Calculated properties

1. α-cristobalite SiO2(101) with 4.9 Q³ silanols/nm², C atom (in C3H7Cl2Si; bonded to 2 H, C and Si) of the adsorbed product of the step O-H* + Si(nPr)Cl3 → O-Si(nPr)Cl2* + HCl, adsorbed at an areal density of 0.61/nm²: PBEsol ΔSCF on r²SCAN+rVV10 geometries (remark: not checked against measurements; the product may have lower forms) core-level C 1s binding-energy shift (relative to C bonded to 2 H, C and Si in gaseous Si(nPr)Cl3) -0.45 eV